DFT results

Ti-Nb-Ga compound Ti2NbGa in P4/mmm by r2SCAN meta-GGA => real part ε1 of the complex permittivity for 633 nm light 2.2, ε2 at 633 nm 21
CdMoO2(PO4) in P21/c by r²SCAN+U => bulk-to-shear modulus ratio 2.44, longitudinal sound velocity vL 6.10 km/s, S-wave velocity VS 3.14 km/s, mean sound speed 3.52 km/s, Debye temperature θD 447 K, κ_min 1.3 W/mK
C14H14MnN4O4 in Iba2 by r²SCAN+rVV10 => convex hull distance ΔE_hull 244 meV atom⁻¹, cohesive energy (E_coh) 4.97 eV atom⁻¹, calculated density 1.73 g/cm^3
W-Ni-Pt compound WNiPt3 in C2/c by r2SCAN meta-GGA => electric field gradient Vzz at W 9.85 ×10²¹ V/m², quadrupole asymmetry parameter for tungsten 0.11, electric field gradient Vzz at Ni 3.05 ×10²¹ V/m², quadrupole asymmetry parameter for nickel 0.74, Ni NQCC (absolute value) 11.9 MHz, highest-frequency Ni NQR line 6.49 MHz
Sr-La-Zn compound SrLaZn4 in Imm2 by r2SCAN meta-GGA => n(La 5d) per atom summed over filled states 3.0, EF-referenced center of mass of the occupied La 5d partial DOS -1.75 eV, n(La 4f) per atom summed over filled states 0.2, EF-referenced center of mass of the occupied La 4f partial DOS -1.04 eV, n(Zn 3d) per atom summed over filled states 10, EF-referenced center of mass of the occupied Zn 3d partial DOS -7.23 eV
yttrium chromium manganese silicide (YCrMnSi2) in I-4m2 by r2SCAN meta-GGA => volume per atom 16.9 A^3/atom
Rb2Mo3O12Se in P63 by r2SCAN meta-GGA => n(Rb 4p) per atom summed over filled states 6.0, occupied Rb 4p band center relative to the valence band maximum -8.61 eV, n(Mo 4d) per atom summed over filled states 3.4, occupied Mo 4d band center relative to the valence band maximum -4.09 eV, n(Se 4p) per atom summed over filled states 2.1, occupied Se 4p band center relative to the valence band maximum -4.19 eV
zirconium palladium germanide (Zr2PdGe2) in C2/m by r2SCAN meta-GGA => interband contribution to ε2 at 3 eV 14, interband contribution to ε2 at 5 eV 11
Cs2Co2Mo3O12 in P212121 by r²SCAN+U => volume per atom 16.9 A^3/atom
Sr3CaSn4O12 in Pm by r2SCAN meta-GGA => conduction-band density-of-states effective mass 0.38 m_e, NC (300 K) 5.9e+18 cm⁻³, CB1–CB2 separation 2.70 eV, hole effective mass 2.6 m_e, valence-band density-of-states effective mass 3.5 m_e, Nv at room temperature 1.6e+20 cm⁻³
ZrTi3In3 in P63/m by r2SCAN meta-GGA => DOS(EF) 0.62 per eV per atom
Cu2Zr2GeSiAs2 in P-4m2 by r2SCAN meta-GGA => real part ε1 of the complex permittivity for 633 nm light 8.1, ε2 at 633 nm 19
thallium radium oxide (Tl4Ra3O9) in R32 by HSE06 hybrid DFT => computed minimum direct energy gap 0.58 eV, computed band gap with SOC 0.55 eV, computed lowest direct bandgap including spin-orbit interaction 0.55 eV
SnAg2SbSe4 in I4/mmm by r²SCAN+rVV10 => formation enthalpy -0.23 eV atom⁻¹
InSn2Bi in I-42d by r²SCAN+rVV10 => average Bader volume of In 31.9 Å³, average Bader volume of Sn 36.6 Å³, average Bader volume of Bi 42.2 Å³
cesium rubidium osmium oxide (Cs2RbOsO4) in C2 by r2SCAN meta-GGA => electric field gradient Vzz at Rb -1.62 ×10²¹ V/m², quadrupole asymmetry parameter for rubidium 0.01, Rb NQCC (absolute value) 5.23 MHz, highest-frequency Rb NQR line 2.62 MHz